compound & space group & system & theory & remark & result \\
\hline
Sn$_3$Ge$_4$Se$_2$Te$_5$ & Cm, monoclinic & neutral Ge-site vacancy (site 1 of 4), simulation box of 42 atoms & DFT (PBEsol) & - & calculated widest gap near the Fermi level 0.243 eV; calculated gap between filled and empty levels 0.000 eV \\
half-Heusler MgCuSb & F-43m, cubic & neutral Sb interstitial, simulation box of 24 atoms & DFT (LDA) & doubtful: a label or description may not fit the structure that was computed & density of states within about 0.4 eV of the Fermi level 0.248 states/eV per atom \\
Sr$_2$IrPt$_3$Ga$_4$ & P-4m2, tetragonal & - & MVS & - & density of states within about 0.4 eV of the Fermi level 0.391 states/eV per atom \\
IrNiCu$_2$Ag$_3$ & Cm, monoclinic & - & hybrid DFT (HSE06) & - & volume 14 Å³/atom \\